## Ti4VGe3 (I4/mcm, tetragonal)
DFT (r2SCAN) results
remark: metallic, and in good metals electrons carry most of the heat
B/G ratio: 1.67
P-wave velocity VP: 6.49 km s⁻¹
sound velocity vT (shear mode): 3.74 km s⁻¹
mean sound velocity vm: 4.16 km s⁻¹
TD: 497 K
minimal lattice thermal conductivity (k_min): 1.3 W m-1 K-1

## Yb2MgSi2 (P4/mbm, tetragonal)
DFT (r2SCAN) results
remark: metallic, and in good metals electrons carry most of the heat
B/G ratio: 1.21
P-wave velocity VP: 4.48 km s⁻¹
sound velocity vT (shear mode): 2.81 km s⁻¹
mean sound velocity vm: 3.10 km s⁻¹
TD: 331 K
minimal lattice thermal conductivity (k_min): 0.72 W m-1 K-1

## ZnIn2VO6 (P1, triclinic)
r2SCAN+U results
B/G ratio: 2.15
P-wave velocity VP: 5.80 km s⁻¹
sound velocity vT (shear mode): 3.11 km s⁻¹
mean sound velocity vm: 3.47 km s⁻¹
TD: 458 K
minimal lattice thermal conductivity (k_min): 1.3 W m-1 K-1

## Ti5CoRh4 (P4/mmm, tetragonal)
DFT (r2SCAN) results
remark: metallic, and in good metals electrons carry most of the heat
B/G ratio: 2.88
P-wave velocity VP: 5.76 km s⁻¹
sound velocity vT (shear mode): 2.81 km s⁻¹
mean sound velocity vm: 3.15 km s⁻¹
TD: 385 K
minimal lattice thermal conductivity (k_min): 1.1 W m-1 K-1

## Ca2MnIr3Ge4 (P-4m2, tetragonal)
DFT (r2SCAN) results
remark: metallic, and in good metals electrons carry most of the heat
B/G ratio: 3.45
P-wave velocity VP: 4.32 km s⁻¹
sound velocity vT (shear mode): 1.97 km s⁻¹
mean sound velocity vm: 2.23 km s⁻¹
TD: 252 K
minimal lattice thermal conductivity (k_min): 0.67 W m-1 K-1

## TlBiSe2 (R-3m, rhombohedral)
r2SCAN+rVV10 results
B/G ratio: 1.89
P-wave velocity VP: 3.02 km s⁻¹
sound velocity vT (shear mode): 1.68 km s⁻¹
mean sound velocity vm: 1.87 km s⁻¹
TD: 181 K
minimal lattice thermal conductivity (k_min): 0.37 W m-1 K-1

## Rb2ScSi4O10F (I4/m, tetragonal)
DFT (r2SCAN) results
B/G ratio: 1.89
P-wave velocity VP: 6.65 km s⁻¹
sound velocity vT (shear mode): 3.71 km s⁻¹
mean sound velocity vm: 4.13 km s⁻¹
TD: 501 K
minimal lattice thermal conductivity (k_min): 1.3 W m-1 K-1

## C9H11CdClN6O (P-1, triclinic)
r2SCAN+rVV10 results
B/G ratio: 1.82
P-wave velocity VP: 2.85 km s⁻¹
sound velocity vT (shear mode): 1.61 km s⁻¹
mean sound velocity vm: 1.79 km s⁻¹
TD: 241 K
minimal lattice thermal conductivity (k_min): 0.69 W m-1 K-1

## Sc2Co2Sn2C (C2/m, monoclinic)
DFT (r2SCAN) results
remark: metallic, and in good metals electrons carry most of the heat
B/G ratio: 2.35
P-wave velocity VP: 4.87 km s⁻¹
sound velocity vT (shear mode): 2.54 km s⁻¹
mean sound velocity vm: 2.84 km s⁻¹
TD: 331 K
minimal lattice thermal conductivity (k_min): 0.85 W m-1 K-1

## ZnFeP2O7 (P-1)
r2SCAN+U results
B/G ratio: 2.32
P-wave velocity VP: 6.67 km s⁻¹
sound velocity vT (shear mode): 3.49 km s⁻¹
mean sound velocity vm: 3.90 km s⁻¹
TD: 521 K
minimal lattice thermal conductivity (k_min): 1.5 W m-1 K-1

## β-Hf2O(PO4)2
DFT (r2SCAN) results
B/G ratio: 2.34
P-wave velocity VP: 6.93 km s⁻¹
sound velocity vT (shear mode): 3.61 km s⁻¹
mean sound velocity vm: 4.04 km s⁻¹
TD: 511 K
minimal lattice thermal conductivity (k_min): 1.4 W m-1 K-1

## Ca2InVO6 (P2_1/c, monoclinic)
DFT (r2SCAN) results
B/G ratio: 2.00
P-wave velocity VP: 7.62 km s⁻¹
sound velocity vT (shear mode): 4.18 km s⁻¹
mean sound velocity vm: 4.66 km s⁻¹
TD: 611 K
minimal lattice thermal conductivity (k_min): 1.7 W m-1 K-1